{"compound": "bare W(110)", "system": "reaction [C3H9O3Si]* + Hf(NMe2)4 → NMe2* + [C3H9O3Si]Hf(NMe2)3* (Hf(NMe2)4 = tetrakis(dimethylamido)hafnium) at a full inhibitor layer of trimethoxy(phenyl)silane (bound by SiPh(OMe)3 → SiC9H13O3* + ½ H2; 1.3 per nm²), 1.48 nm² cell", "method": "r2SCAN+rVV10", "remark": "not checked against measurements", "ΔE, separated reactants → adsorbed products [eV]": -1.42}
{"compound": "(010) YF3 surface", "system": "reaction Y* + 3 F* + 2 CH4(g) → Y vacancy + YF(CH3)2(g) + 2 HF(g) at a top Y atom (originally bonded to 8 F), A = 1.66 nm² per surface cell", "method": "r2SCAN+rVV10", "remark": "this method missed its lab check on which materials etch", "energy change of the overall reaction per etched atom [eV]": 12.06}